Computed values

Formula; Symmetry; Functional; Remark; Result
PbSnSi6; P-42m; PET-OMAD-S (machine-learned potential); -; "elastic constant C44 39.78 GPa; Poisson's ratio (Hill average) 0.301; longitudinal speed of sound in a polycrystal 5.061 km/s; transverse speed of sound in a polycrystal 2.701 km/s; elastic Debye temperature 312.9 K"
Mn2Mg2SeTe3; P-4m2; PBEsol; not the ground state; "elastic constant C44 15.36 GPa; largest spin moment on one atom 4.362 μB; Poisson's ratio (Hill average) 0.377; longitudinal speed of sound in a polycrystal 3.683 km/s; transverse speed of sound in a polycrystal 1.637 km/s; elastic Debye temperature 176.5 K"
Ga4SrBaO8; P-31m; PBEsol; -; "elastic constant C44 41.76 GPa; highest zone-centre vibration of the computed cell 838.7 cm⁻¹; Poisson's ratio (Hill average) 0.330; longitudinal speed of sound in a polycrystal 5.363 km/s; transverse speed of sound in a polycrystal 2.700 km/s; elastic Debye temperature 370.0 K"
Al2In3P2As3; R3m; MACE-MPA-0 (machine-learned potential); -; "elastic constant C44 23.32 GPa; Poisson's ratio (Hill average) 0.318; Vickers hardness (empirical estimate) 4.147 GPa; longitudinal speed of sound in a polycrystal 4.820 km/s; transverse speed of sound in a polycrystal 2.492 km/s; elastic Debye temperature 281.4 K"
BaHN; I4mm; SevenNet-l3i5 (machine-learned potential); -; "elastic constant C44 14.07 GPa; Poisson's ratio (Hill average) 0.258; longitudinal speed of sound in a polycrystal 3.692 km/s; transverse speed of sound in a polycrystal 2.108 km/s; elastic Debye temperature 263.7 K"
HgLiKS2; I-4m2; PET-MAD-S 1.6 (machine-learned potential); -; "elastic constant C44 3.02 GPa; Poisson's ratio (Hill average) 0.341"
Zn3YCa2; P4/mmm; PET-MAD-S 1.6 (machine-learned potential); -; "elastic constant C44 33.22 GPa; Poisson's ratio (Hill average) 0.230; longitudinal speed of sound in a polycrystal 4.386 km/s; transverse speed of sound in a polycrystal 2.599 km/s; elastic Debye temperature 298.1 K"
Ag5Zr; P4/mmm; EAM (force field); -; "elastic constant C44 51.74 GPa; Poisson's ratio (Hill average) 0.381; longitudinal speed of sound in a polycrystal 3.729 km/s; transverse speed of sound in a polycrystal 1.636 km/s; elastic Debye temperature 209.1 K"